Computed values

## aqueous oxidation of the Ge-Ge bond of GeH-Ge at a corner of a ten-atom cage cut from germanium and capped with H, as on a (111) face (a cluster model of germanium) by H2O2, extra explicit H2O: 3, etchant: 1 mol/L, mechanism: one-step oxidation
ωB97M-V/SMD//B3LYP-D4 results
remark: this method missed its lab check; B3LYP-D4 and ωB97M-V disagree, so the saddle may be misplaced; probably too high, as this functional overestimates saddles with a long O-O bond; ωB97M-V's barriers for Ge and SiGe are far above those from measured etch rates
Gibbs energy barrier at 25 °C (largest rise from the reactants or any minimum reached first): 175.7 kJ/mol
log10 of the Eyring rate per bond in s⁻¹ (25 °C, 1 mol/L of etchant): -18.0
log10 of the second-order Eyring rate constant per bond in L mol⁻¹ s⁻¹ (25 °C, dilute limit): -18.0

## hydroxylated h-La$_2$O$_3$(0001) with 10.0 OH nm⁻², C atom (in C7H11NZr; bonded to 3 H and N; one of 2 alike) of the adsorbed product of the step O-H* + O-Zr(C5H5)(NMe2)2* → (O)2Zr(C5H5)(NMe2)* + HNMe2 (earlier: ZrCp(NMe2)3 binds at O-H and loses NMe2 as HNMe2), coverage = 0.83/nm2
r2SCAN ΔSCF on r2SCAN+rVV10 geometries results
remark: not checked against measurements; one of several forms of this termination; the surface is metastable, as it has a lower form; the product may have lower forms; a little less sure, as it converged slowly
core-level C 1s binding-energy shift (relative to C bonded to 3 H and N in gaseous ZrCp(NMe2)3): -1.80 eV
final-state (screening) part of the C 1s shift (relative to C bonded to 3 H and N in gaseous ZrCp(NMe2)3): -0.99 eV

## the product complex of the gas-phase ligand exchange Ti(N(CH3)2)2Cl2 + AlCl3 → Ti(N(CH3)2)Cl3 + Al(N(CH3)2)Cl2, singlet
ωB97X-D3(BJ) results
Ti-N distance (bond that the reaction breaks): 2.09 Å
Ti-N Mayer bond order (bond that the reaction breaks): 0.62
Al-Cl distance (bond that the reaction breaks): 2.17 Å
Al-Cl Mayer bond order (bond that the reaction breaks): 0.84
Ti-Cl distance (bond that the reaction forms): 2.65 Å
Ti-Cl Mayer bond order (bond that the reaction forms): 0.47

## In-Ga-Zn oxide (amorphous, 1:4:1 metal atomic ratio), O atom (of a hydroxyl; neighbours Ga at 1.93 Å (which has 4 O), In at 2.21 Å (5 O); H at 0.974 Å; 0.97 Å from the defect) at interstitial H (charge +1; as a hydroxyl; nearest metals Ga at 2.4 Å, Ga at 2.6 Å, In at 2.6 Å, Zn at 2.8 Å and In at 3.3 Å)
LAK on r2SCAN geometries results
remark: such values missed their lab check; a learned potential made the glass; includes a lasting rearrangement of the glass
quadrupole coupling C_Q of ¹⁷O: 7.33 MHz
field-gradient asymmetry η: 0.71

## dissociative electron attachment to gas-phase PH$_2$(NiPr$_2$) producing PH$_2$⁻ and NiPr$_2$
B2GP-PLYP-D3(BJ)//ωB97X-D3(BJ) results
remark: not checked against measurements
thermochemical threshold energy at 0 K: 1.59 eV

## cubic Y$_2$O$_3$, germanium–aluminum complex (Ge$_\text{Y}$–Al$_\text{Y}$), charge +1, C1 symmetry, further mode above the host's phonon bands: the 2nd highest of 3, largest on an O with 1 Ge, 3 Y and 3 O as neighbours
DFT (r2SCAN) results
harmonic wavenumber: 671 cm-1

## Si2H6 adsorbed on Si-terminated Mo3Si(110) precovered with 3.7 PF3 per nm², 1.35 nm² cell
optB88-vdW//rev-vdW-DF2 results
remark: the same calculation in rev-vdW-DF2 missed its lab check on clean surfaces; the layer rearranges into a higher form than its reference, and a lower one may exist
adsorption energy (negative if bound): -0.87 eV

## the gas-phase oxidative addition Ir(Me-amd)(CO)2 + CH3OH → IrH(Me-amd)(CH3O)(CO)2, Me-amd: N,N'-dimethylacetamidinate
ωB97X-D3(BJ) results
remark: a species has a lower, rearranged form
O-H distance (broken bond, in the product): 2.60 Å
O-H Mayer bond order (broken bond, in the product): 0.00
Ir-O distance (new bond in the product): 2.01 Å
Ir-O Mayer bond order (new bond in the product): 0.64
Ir-H distance (new bond in the product): 1.60 Å
Ir-H Mayer bond order (new bond in the product): 0.87